crystal; system; theory; remark; ¹¹⁵In C_Q [MHz]
amorphous InGaZnO4 cooled from the melt at 270 K/ps; In atom (bonded to 5 O at 2.10 to 2.23 Å), pristine structure from quench run 4; r²SCAN with semicore states; "such values missed their lab check, which had only other elements; a learned potential made the glass"; -62